At the DFT-r2SCAN level, the (001) surface of Sc2SeS2 (Fddd) shows a surface energy of 0.6 J m-2.

At the r2SCAN+U, at the ground state's structure level, strontium yttrium oxide (Pnma) shows a Ce(III) 5d level depth below E_C (est.) of 0.38 eV.